Computed values

Si-site Sb at the junction of amorphous Ti0.50Si0.50 with Si (sample no. 23, layer 2, site no. 4, local environment: 2 Ti, 3 Si) by a tunnelling model on r2SCAN (VASP, relaxed) -> log10 of the contact resistivity in Ω cm² -9.34